Calculated properties

Formula  Space group  Case  Functional  Remark  Result
Cs2MoOBr5  I4mm  -  r²SCAN  -  harmonic mean of the directional hole effective masses 2.434 m_e; largest single-site spin moment (m_max) 0.475 μ_B
gamma-PdCl2  P21/c  sheet, 1 layer  r²SCAN+rVV10  -  harmonic mean of the directional hole effective masses 1.288 m_e
O3 Sr1  Aea2  -  r²SCAN  -  harmonic mean of the directional hole effective masses 2.106 m_e
Bi2 O1 Sr4  I4/mmm  -  PBEsol+D3(BJ)  -  harmonic mean of the directional hole effective masses 0.161 m_e
CdPb3SSeTe2  Fmmm  -  r²SCAN  -  harmonic mean of the directional hole effective masses 0.121 m_e
Au1 K1 S3  C2/c  -  r²SCAN+D3(BJ)-ATM  doubtful  harmonic mean of the directional hole effective masses 1.286 m_e
BaCaCdPBi  Cmc21  -  r²SCAN  -  harmonic mean of the directional hole effective masses 0.169 m_e
Cd1 Cs1 Rb1 Sn1 Te4  I222  -  LDA  -  harmonic mean of the directional hole effective masses 0.505 m_e
CsRbCa2H6  Fm-3m  -  r²SCAN-L  -  harmonic mean of the directional hole effective masses 1.196 m_e; alloy formation enthalpy from the Pm3̄m parent compounds RbCaH₃ and CsCaH₃ 1.275 meV/atom
P1 S3 Sn1  R3̄  2D slab, 2 layers thick  rev-vdW-DF2  -  harmonic mean of the directional hole effective masses 0.522 m_e
Pb2 Se3 Sr1  Immm  -  LDA  -  harmonic mean of the directional hole effective masses 0.224 m_e
Br3 Cl1 F2 Sn1 Tl2  Cm  -  LDA  -  harmonic mean of the directional hole effective masses 0.869 m_e
La1 Lu1 S3  Pnma  -  r²SCAN  -  harmonic mean of the directional hole effective masses 0.526 m_e
SrVSbO6  Cm  -  MS2  doubtful  harmonic mean of the directional hole effective masses 2.555 m_e
ordered Mg₀.₇₅Zn₀.₂₅Se  I4̄2m  -  AM05  -  harmonic mean of the directional hole effective masses 0.436 m_e
Mg4 Mo1 N8 W3  Imm2  -  GGA-PBEsol  -  harmonic mean of the directional hole effective masses 0.381 m_e; alloy formation enthalpy from the P63/mmc parent compounds MgMoN₂ and MgWN₂ -1.605 meV/atom
Ag3 Fr3 Sb2  R3̄m  -  r²SCAN  -  harmonic mean of the directional hole effective masses 0.709 m_e; shear modulus (VRH average) 5.95 GPa; Hill Young's modulus EH 16.01 GPa; C11 25.79 GPa; C12 10.95 GPa; C13 12.26 GPa
As1 K2 Pb2 Sb1  P3m1  -  LDA  doubtful: the gap is so narrow that the bands may be inverted  harmonic mean of the directional hole effective masses 0.368 m_e
S1 Sb2 Se2  -  2D slab  r²SCAN+D4  doubtful  harmonic mean of the directional hole effective masses 0.584 m_e
ordered Hg₀.₂₅Cd₀.₇₅Te  Cm  -  r²SCAN  -  harmonic mean of the directional hole effective masses 0.128 m_e
Tl4InBr5  I4/m  -  vdW-DF2  -  harmonic mean of the directional hole effective masses 0.508 m_e
Cr1 Cs1 Se2  R3̄m  -  EV93  -  harmonic mean of the directional hole effective masses 1.591 m_e; largest single-site spin moment (m_max) 3.109 μ_B
Cu2CdSiS2Te2  Fmm2  -  r²SCAN  -  harmonic mean of the directional hole effective masses 0.500 m_e
Bi1 Ga1 Hf1 Pt2 Zr1  I4̄  -  r²SCAN+D3(BJ)-ATM  -  harmonic mean of the directional hole effective masses 0.396 m_e; alloy formation enthalpy from the I4̄2d parent compounds Zr₂Pt₂GaBi and Hf₂Pt₂GaBi -0.374 meV/atom
Be1 Mg3 Te4  P4̄3m  -  GGA-PBEsol  -  harmonic mean of the directional hole effective masses 0.419 m_e; max. Γ phonon freq. (computed cell) 410.9 cm^-1; alloy formation enthalpy from the F4̄3m parent compounds BeTe and MgTe 37.47 meV/atom
ordered In₀.₆Ga₀.₄P  C2  -  GGA-PBEsol  -  harmonic mean of the directional hole effective masses 0.159 m_e; shear modulus (VRH average) 39.18 GPa; Hill Young's modulus EH 99.44 GPa; VRH Poisson's ratio 0.269; Vickers hardness (empirical model) 5.916 GPa
K2 Pd1 Te2  Cmc2₁  -  SCAN+rVV10  -  harmonic mean of the directional hole effective masses 1.410 m_e
F3 Li1 Na2 O3 W1  R3  -  r²SCAN  doubtful  harmonic mean of the directional hole effective masses 5.401 m_e
RbLiH2Br3Cl  P1  -  GGA-PBEsol  doubtful  harmonic mean of the directional hole effective masses 1.284 m_e
HgMg2S2Se  Cm  -  AK13  -  harmonic mean of the directional hole effective masses 0.564 m_e
Ra1 S3 Sr2  P3̄m1  -  r²SCAN-L  -  harmonic mean of the directional hole effective masses 0.614 m_e
Bi1 F1 S1  Pnma  2D slab, 2 layers thick  HISS+SOC  doubtful  harmonic mean of the directional hole effective masses 2.057 m_e